DFT results

[PET-OMat-S (machine-learned potential)] Al₂AsSb (space group R3m, No. 160): G_VRH = 32.03 GPa, VRH-averaged elastic modulus E = 80.85 GPa, elastic constant C11 = 103.7 GPa, elastic constant C12 = 34.56 GPa, elastic constant C13 = 29.88 GPa, elastic constant C33 = 114.4 GPa